{"formula": "rhombohedral CoSiO3 (cobalt(II) metasilicate)", "sg": "R-3", "xc": "r²SCAN+U", "maximum on-site magnetic moment [μB]": 2.57, "saturation magnetization [T]": 0.00, "lowest energy among non-FM spin configurations, referenced to FM [meV per magnetic atom]": -6}